DFT results

Hf₂Zr₆Re [R-3], without spin polarization | r2SCAN meta-GGA | mean atomic volume 21.9 Å³ per atom
CsHf₃Bi₄Sb [Pmmm] | r2SCAN meta-GGA | mean atomic volume 34.2 Å³ per atom